First-principles data

Crystal & Space group & Functional & Remark & E$_g$^dir − E$_g$ (DD-r2SCANH) [eV] \\
\hline
lanthanum scandium sulfide (LaScS$_3$) & No. 62 & DD-r2SCANH with spin-orbit coupling & - & 0.00 \\
AgHgSBr & Pmma & DD-r2SCANH with spin-orbit coupling & - & 0.30 \\
chalcopyrite silver thiogallate & - & DD-r2SCANH with spin-orbit coupling & - & 0.00 \\
indium aluminum telluride (InAlTe$_3$) & No. 9 & DD-r2SCANH with spin-orbit coupling & - & 0.25 \\
Na3VO4 & I-42m & DD-r2SCANH & - & 0.19 \\
chalcopyrite-type LiPN$_2$ & - & DD-r2SCANH & - & 0.91 \\
KU2P3O14 & Pbcn & DD-r2SCANH with spin-orbit coupling & - & 0.00 \\
Zn$_4$TeS$_3$ & No. 160 & DD-r2SCANH with spin-orbit coupling & - & 0.00 \\
orthorhombic perovskite GaHoO$_3$ & - & DD-r2SCANH & 4f levels left out & 0.00 \\
TiBaN2 & P4/nmm & DD-r2SCANH with spin-orbit coupling & - & 0.18 \\
Gd2S3-type yttria & - & DD-r2SCANH with spin-orbit coupling & - & 0.00 \\
cesium lithium zinc telluride (CsLiZnTe$_2$) & No. 119 & DD-r2SCANH with spin-orbit coupling & - & 0.00 \\
ZrNF & P21/c & DD-r2SCANH with spin-orbit coupling & - & 0.46 \\
Sc4C3 & I-43d & DD-r2SCANH & - & 0.00 \\
LiGeSbTe$_3$ & No. 156 & DD-r2SCANH with spin-orbit coupling & - & 0.11 \\
Ba3Tm4O9 & R3 & DD-r2SCANH & 4f levels left out & 0.00 \\